Calculated properties

Co1 Ni2 Ru1 in I4/mmm, no. 139; HSE06; volume: 11.0 Å³/atom
ordered Mg0.5Zn0.5Se in P3m1, no. 156, at a pressure of 4.5 GPa; HSE06; theoretical smallest direct gap: 3.042 eV
V4GaGeC2 in P-6m2; r2SCAN-L; volume: 11.9 Å³/atom
Au2ZnSiS4 in Pmn21, -2.4% biaxial strain in the (001) plane; r2SCAN; volume: 20.5 Å³/atom